| crystal | symmetry | system | method | remark | result | experiment |
|---|---|---|---|---|---|---|
| Sc3CBi | Pm-3m, cubic | - | r2SCAN | - | density 6.23 g/cm³; energy above competing phases -6 meV/atom; cohesive energy 5.16 eV/atom; states at Fermi level 0.63 per eV per atom | - |
| W8Sn5O22 | P63/m, hexagonal | - | HSE06 with spin-orbit coupling where it matters, at 300 K | - | density-of-states mass of the electrons in HSE06 7.40 mₑ | - |
| GaZn3Cu4 | P4/mmm, tetragonal | - | r2SCAN | - | shear modulus 42 GPa; Young's modulus 114 GPa | - |
| Ge4TeSe3 | Pmn21 | (210) surface | r2SCAN+rVV10 | - | surface energy 0.3 J/m² | - |
| Sn2Mg6La | P4/mmm, tetragonal | - | r2SCAN | - | net magnetic moment 0.0 μB per atom | - |
| AuNi8Sc3 | R3m, rhombohedral | - | r2SCAN | - | density 8.43 g/cm³; energy above competing phases -12 meV/atom; cohesive energy 4.85 eV/atom; states at Fermi level 0.67 per eV per atom | - |
| Na5Ca2 | R-3m | - | r2SCAN | the magnetic order is undecided | net magnetic moment 0.0 μB per atom | - |
| BiSn2Ca2 | Cmmm, orthorhombic | spin polarisation off | r2SCAN+rVV10 | - | volume 30 Å³ per atom | - |
| BS | P63/mmc, hexagonal | - | rev-vdW-DF2 | - | net magnetic moment 0.0 μB per atom | - |
| Ag3TaSe4 | P-43m | (210) surface | r2SCAN+rVV10 | - | surface energy 0.5 J/m² | - |
| SnIrCa | Pnma, orthorhombic | - | r2SCAN | - | coherence length without defects in r2SCAN 2770 nm; London penetration depth without defects in r2SCAN 59 nm; product of λ and the phonons' mean square energy in r2SCAN 68 meV²; logarithmic mean energy of the phonons that couple 9.8 meV | - |
| CoMgF6 | R-3, rhombohedral | temperature: 300 | Boltzmann equation in PET-OMat, on a structure that the potential relaxed and DFT didn't | - | mean width of the phonons, as a share of their frequency, at 300 K by the Boltzmann equation in a learned potential 3.31 %; share of the lattice thermal conductivity that is tunnelling between modes at 300 K by the Boltzmann equation in a learned potential 6.74 %; share of the heat-carrying phonons' scattering that is by four-phonon collisions at 300 K by the Boltzmann equation in a learned potential 13.6 %; free path beyond which half of the heat is carried at 300 K by the Boltzmann equation in a learned potential 23.1 nm | - |
| Ta2BaO6 | P-31m, trigonal | - | HSE06 | - | theoretical band gap 6.0 eV | Ta2BaO6 (orthorhombic): band gap 4.1 eV |
| CoBiTeO6 | P-31c, trigonal | - | r2SCAN+U | - | volume 12 Å³ per atom | - |
| HfZrO4 | P21 | (11-1) surface | r2SCAN | - | surface energy 1.4 J/m² | - |
| defect spinel Ti3Zn2O8 | - | temperature: 300 | HSE06 | - | lattice thermal conductivity along c at 300 K by the Boltzmann equation in HSE06 9.13 W/(m K) | - |
| Ni2Fe3(01-12) surface | R-3m, rhombohedral | - | r2SCAN | - | surface energy 2.4 J/m² | - |
| MoTaN | P4/nmm, tetragonal | - | r2SCAN, intrinsic part, bands filled at 300 K | - | spin Hall conductivity in r2SCAN with the spin along its own flow 198 ħ/e S/cm; spin Hall conductivity in r2SCAN -72 ħ/e S/cm | - |
| SnSrGeO5 | C2/c, monoclinic | - | the Bethe-Salpeter equation (on r2SCAN's bands) | - | binding energy of the lowest singlet exciton by the Bethe-Salpeter equation 0.424 eV; height of the lowest singlet exciton above the lowest triplet 114.2 meV; separation of the lowest singlet from the first that isn't dark 312 meV; height of the first bright exciton above the lowest singlet 312 meV | - |
| Al2CS | I-42d, tetragonal | - | r2SCAN+rVV10 | - | density 2.69 g/cm³; energy above competing phases -24 meV/atom; cohesive energy 5.29 eV/atom | - |
| MgGe2O5 | Pbam, orthorhombic | - | r2SCAN | - | density 5.15 g/cm³; energy above competing phases 63 meV/atom; cohesive energy 5.05 eV/atom | - |
| V3N2 | R-3c, rhombohedral | - | r2SCAN | - | resistivity at 300 K of a square wire 8 nm wide in r2SCAN, with any correction for spin-orbit coupling 65.8 μΩ cm; Drude lifetime of the electrons at 300 K 7.69 fs; phonon-limited resistivity at 77 K by Ziman's formula in r2SCAN, with any correction for spin-orbit coupling 4.04 μΩ cm; plasma energy in r2SCAN 3.41 eV; rise of the phonon-limited resistivity with temperature at 300 K in r2SCAN, with any correction for spin-orbit coupling 0.436 % per K; ratio of the highest to the lowest resistivity by direction in r2SCAN, with any correction for spin-orbit coupling 1.05 | - |
| IrMg4Ca | Pmma, orthorhombic | - | PBEsol | - | bulk modulus 45 GPa | - |
| Ta4N5 | I4/m, tetragonal | - | derived from Eliashberg theory (on r2SCAN's linear response, with PBEsol's spin-orbit correction) | - | depairing current density without defects 86.7 MA/cm² | - |
| TmHgO | P4/nmm | (103) surface | r2SCAN | - | surface energy 0.9 J/m² | - |
| Zr3Ni3Sb4 | I-43d | - | r2SCAN | - | shear modulus 69 GPa; Young's modulus 176 GPa | - |
| Sc2V3Si4 | P21/c | - | r2SCAN | - | shear modulus 110 GPa; Young's modulus 261 GPa | - |
| Al2ZnHf(010) surface | Cmcm, orthorhombic | - | r2SCAN | - | work function 4.1 eV | - |
| Th2S3-type Ti2O3 | Pnma, orthorhombic | - | HSE06 | - | formation energy -3.0 eV per atom | Ti2O3 (R-3c): formation enthalpy -1521.9 kJ/mol, or -3.1547 eV/atom |
| chalcopyrite BeSiAs2 | I-42d | - | HSE06 | - | complexity factor of the electrons in HSE06 4.3; electron mass in HSE06, in the lightest direction 0.31 mₑ; electron mass in HSE06, in the heaviest direction 0.39 mₑ; least vertical distance from the electrons' band to the next, near its edge, in HSE06 0.00 eV; assured complexity factor of the electrons in HSE06 1.5; assured density-of-states mass of the electrons in HSE06 0.45 mₑ | - |
| NdCuAg | C2/m | - | r2SCAN | 4f moments left out | net magnetic moment 0.0 μB per atom | - |
| VNbGeC | P63mc, hexagonal | - | r2SCAN | - | shear modulus 98 GPa; Young's modulus 252 GPa | - |